DFT results

Crystal	Symmetry	System	Method	Remark	Result
monoclinic ZrO2	-	N substitutional on O adjacent to a C substitutional on O, most favourable atomic arrangement for each defect charge	DD-r2SCAN	not checked against measurements	min eig(P_ij), elastic dipole tensor, q = +3, E_F − E_VBM = 0 (positive for expansion) -0.3 eV; intermediate principal component of the defect elastic dipole in charge state +3, Fermi energy at the valence-band maximum, positive for a defect that expands the host 6.0 eV; largest principal value of the elastic dipole tensor in charge state +3 with the Fermi level at the VBM (positive for lattice expansion) 12.6 eV
diamond-cubic Ge	-	interstitial S atom, at the global minimum of its migration energy profile	r2SCAN	this method missed its lab check	lowest eigenvalue of the elastic dipole tensor in charge state 0 (positive for lattice expansion) 4.0 eV; intermediate eigenvalue of the elastic dipole tensor in charge state 0 (positive for lattice expansion) 5.8 eV; largest principal value of the elastic dipole tensor in charge state 0 (positive for lattice expansion) 23.3 eV
wurtzite AlN	P63mc	Au substitutional on Al, most favourable atomic arrangement for each defect charge	HSE06	not checked against measurements	min eig(P_ij), elastic dipole tensor, q = -2, E_F − E_VBM = 0 (positive for expansion) 4.7 eV; intermediate principal component of the defect elastic dipole in charge state -2, Fermi energy at the valence-band maximum, positive for a defect that expands the host 21.9 eV; largest principal value of the elastic dipole tensor in charge state -2 with the Fermi level at the VBM (positive for lattice expansion) 21.9 eV
beta-Ga2O3	C2/m	Cu on Ga's site, in its lowest form at each charge	DD-r2SCAN	the supercell may bias an open shell's anisotropy; not checked against measurements	lowest eigenvalue of the elastic dipole tensor in charge state 0 (positive for lattice expansion) -1.6 eV; intermediate eigenvalue of the elastic dipole tensor in charge state 0 (positive for lattice expansion) -1.5 eV; largest principal value of the elastic dipole tensor in charge state 0 (positive for lattice expansion) -1.2 eV
diamond cubic Si	-	interstitial N atom adjacent to substitutional C, most favourable atomic arrangement for each defect charge	DD-r2SCAN	-	min eig(P_ij), elastic dipole tensor, q = +1, E_F − E_VBM = 0 (positive for expansion) -23.1 eV; intermediate principal component of the defect elastic dipole in charge state +1, Fermi energy at the valence-band maximum, positive for a defect that expands the host -10.4 eV; largest principal value of the elastic dipole tensor in charge state +1 with the Fermi level at the VBM (positive for lattice expansion) -0.1 eV
beta-Si3N4	-	Os substitutional on Si, most favourable atomic arrangement for each defect charge	HSE06	the supercell may bias an open shell's anisotropy; not checked against measurements	min eig(P_ij), elastic dipole tensor, q = +1, E_F − E_VBM = 0 (positive for expansion) 4.6 eV; intermediate principal component of the defect elastic dipole in charge state +1, Fermi energy at the valence-band maximum, positive for a defect that expands the host 13.2 eV; largest principal value of the elastic dipole tensor in charge state +1 with the Fermi level at the VBM (positive for lattice expansion) 14.3 eV
bixbyite In2O3	Ia-3	Br on O's site, in its lowest form at each charge	HSE06	not checked against measurements	min eig(P_ij), elastic dipole tensor, q = +3, E_F − E_VBM = 0 (positive for expansion) 18.2 eV; intermediate principal component of the defect elastic dipole in charge state +3, Fermi energy at the valence-band maximum, positive for a defect that expands the host 22.2 eV; largest principal value of the elastic dipole tensor in charge state +3 with the Fermi level at the VBM (positive for lattice expansion) 26.3 eV
C	Fd-3m	interstitial B atom, at the global minimum of its migration energy profile	PBEsol	a rival form or path lies close; the same calculation in r2SCAN missed its lab check	min eig(P_ij), elastic dipole tensor, q = +1, E_F − E_VBM = 0 (positive for expansion) 14.3 eV; intermediate principal component of the defect elastic dipole in charge state +1, Fermi energy at the valence-band maximum, positive for a defect that expands the host 23.7 eV; largest principal value of the elastic dipole tensor in charge state +1 with the Fermi level at the VBM (positive for lattice expansion) 55.5 eV
C11b MoSi2	-	Al substitutional on Mo	r2SCAN	not checked against measurements	minimum principal component of the elastic dipole tensor (positive = expansive) 0.3 eV; P_2, elastic dipole tensor eigenvalue with P_1 ≤ P_2 ≤ P_3 (positive for expansion) 6.1 eV; largest principal value of the elastic dipole tensor (positive for lattice expansion) 6.1 eV
alpha-quartz SiO2	P3221	C on O's site next to interstitial H, in its lowest form at each charge	HSE06	the supercell may bias an open shell's anisotropy; not checked against measurements	lowest eigenvalue of the elastic dipole tensor in charge state 0 (positive for lattice expansion) 0.0 eV; intermediate eigenvalue of the elastic dipole tensor in charge state 0 (positive for lattice expansion) 0.3 eV; largest principal value of the elastic dipole tensor in charge state 0 (positive for lattice expansion) 5.9 eV
monoclinic HfO2	P21/c	N on O's site next to Ti on Hf's site, in its lowest form at each charge	DD-r2SCAN	not checked against measurements	min eig(P_ij), elastic dipole tensor, q = -1, E_F − E_VBM = 0 (positive for expansion) -9.3 eV; intermediate principal component of the defect elastic dipole in charge state -1, Fermi energy at the valence-band maximum, positive for a defect that expands the host -2.7 eV; largest principal value of the elastic dipole tensor in charge state -1 with the Fermi level at the VBM (positive for lattice expansion) -0.8 eV
A-La2O3	-	O vacancy, most favourable atomic arrangement for each defect charge	DD-r2SCAN	not checked against measurements	min eig(P_ij), elastic dipole tensor, q = +2, E_F − E_VBM = 0 (positive for expansion) 0.5 eV; intermediate principal component of the defect elastic dipole in charge state +2, Fermi energy at the valence-band maximum, positive for a defect that expands the host 0.5 eV; largest principal value of the elastic dipole tensor in charge state +2 with the Fermi level at the VBM (positive for lattice expansion) 3.4 eV
C54 TiSi2	-	Ti vacancy adjacent to a Cr substitutional on Ti, at the global minimum of its migration energy profile	RPBE	a rival form or path lies close; not checked against measurements	minimum principal component of the elastic dipole tensor (positive = expansive) -12.3 eV; P_2, elastic dipole tensor eigenvalue with P_1 ≤ P_2 ≤ P_3 (positive for expansion) -10.1 eV; largest principal value of the elastic dipole tensor (positive for lattice expansion) -7.0 eV
HfSiO4	I41/amd	Sn on Hf's site, in its lowest form at each charge	DD-r2SCAN	not checked against measurements	lowest eigenvalue of the elastic dipole tensor in charge state 0 (positive for lattice expansion) -3.6 eV; intermediate eigenvalue of the elastic dipole tensor in charge state 0 (positive for lattice expansion) -3.6 eV; largest principal value of the elastic dipole tensor in charge state 0 (positive for lattice expansion) -0.1 eV
wurtzite ZnO	P63mc	interstitial C, in the lowest form on its migration path	r2SCAN	a rival form or path lies close; not checked against measurements	min eig(P_ij), elastic dipole tensor, q = +2, E_F − E_VBM = 0 (positive for expansion) 15.5 eV; intermediate principal component of the defect elastic dipole in charge state +2, Fermi energy at the valence-band maximum, positive for a defect that expands the host 20.3 eV; largest principal value of the elastic dipole tensor in charge state +2 with the Fermi level at the VBM (positive for lattice expansion) 28.6 eV
WC-type TaN	-	Ru substitutional on Ta	RPBE	not checked against measurements	minimum principal component of the elastic dipole tensor (positive = expansive) -6.4 eV; P_2, elastic dipole tensor eigenvalue with P_1 ≤ P_2 ≤ P_3 (positive for expansion) -1.7 eV; largest principal value of the elastic dipole tensor (positive for lattice expansion) 5.6 eV
4H-SiC	P63mc	Sc substitutional on Si, most favourable atomic arrangement for each defect charge	DD-r2SCAN	not checked against measurements	lowest eigenvalue of the elastic dipole tensor in charge state 0 (positive for lattice expansion) 9.9 eV; intermediate eigenvalue of the elastic dipole tensor in charge state 0 (positive for lattice expansion) 15.0 eV; largest principal value of the elastic dipole tensor in charge state 0 (positive for lattice expansion) 15.8 eV
InGaZnO4	P2/m	N substitutional on O adjacent to a Li substitutional on Zn, cation-ordered phase, lowest-total-energy configuration at each defect charge	DD-r2SCAN	the supercell may bias an open shell's anisotropy; not checked against measurements	min eig(P_ij), elastic dipole tensor, q = -1, E_F − E_VBM = 0 (positive for expansion) -2.9 eV; intermediate principal component of the defect elastic dipole in charge state -1, Fermi energy at the valence-band maximum, positive for a defect that expands the host 0.0 eV; largest principal value of the elastic dipole tensor in charge state -1 with the Fermi level at the VBM (positive for lattice expansion) 1.8 eV
wurtzite GaN	-	Ga vacancy adjacent to a Mg substitutional on Ga, at the global minimum of its migration energy profile	HSE06	the pair may not be bound; a rival form or path lies close; not checked against measurements	min eig(P_ij), elastic dipole tensor, q = -4, E_F − E_VBM = 0 (positive for expansion) 9.8 eV; intermediate principal component of the defect elastic dipole in charge state -4, Fermi energy at the valence-band maximum, positive for a defect that expands the host 10.2 eV; largest principal value of the elastic dipole tensor in charge state -4 with the Fermi level at the VBM (positive for lattice expansion) 16.0 eV
cubic Y2O3	Ia-3	vacancy of O, in its lowest form at each charge	DD-r2SCAN	not checked against measurements	min eig(P_ij), elastic dipole tensor, q = +2, E_F − E_VBM = 0 (positive for expansion) 0.9 eV; intermediate principal component of the defect elastic dipole in charge state +2, Fermi energy at the valence-band maximum, positive for a defect that expands the host 3.2 eV; largest principal value of the elastic dipole tensor in charge state +2 with the Fermi level at the VBM (positive for lattice expansion) 5.1 eV
theta-Al2O3	-	interstitial H atom, at the global minimum of its migration energy profile	HSE06	not checked against measurements	min eig(P_ij), elastic dipole tensor, q = +1, E_F − E_VBM = 0 (positive for expansion) -0.8 eV; intermediate principal component of the defect elastic dipole in charge state +1, Fermi energy at the valence-band maximum, positive for a defect that expands the host 3.5 eV; largest principal value of the elastic dipole tensor in charge state +1 with the Fermi level at the VBM (positive for lattice expansion) 6.2 eV
cuprite (Cu2O)	-	interstitial Zn atom, at the global minimum of its migration energy profile	r2SCAN	a rival form or path lies close; not checked against measurements	lowest eigenvalue of the elastic dipole tensor in charge state 0 (positive for lattice expansion) -1.8 eV; intermediate eigenvalue of the elastic dipole tensor in charge state 0 (positive for lattice expansion) 0.1 eV; largest principal value of the elastic dipole tensor in charge state 0 (positive for lattice expansion) 2.5 eV
anatase TiO2	I41/amd	Ti vacancy adjacent to a Si substitutional on Ti, at the global minimum of its migration energy profile	HSE06	a rival form or path lies close; not checked against measurements	min eig(P_ij), elastic dipole tensor, q = -4, E_F − E_VBM = 0 (positive for expansion) -9.4 eV; intermediate principal component of the defect elastic dipole in charge state -4, Fermi energy at the valence-band maximum, positive for a defect that expands the host 5.4 eV; largest principal value of the elastic dipole tensor in charge state -4 with the Fermi level at the VBM (positive for lattice expansion) 8.1 eV
zinc-blende InP	F-43m	vacancy of P next to interstitial H, in its lowest form at each charge	HSE06	-	lowest eigenvalue of the elastic dipole tensor in charge state 0 (positive for lattice expansion) -10.8 eV; intermediate eigenvalue of the elastic dipole tensor in charge state 0 (positive for lattice expansion) -8.2 eV; largest principal value of the elastic dipole tensor in charge state 0 (positive for lattice expansion) 0.3 eV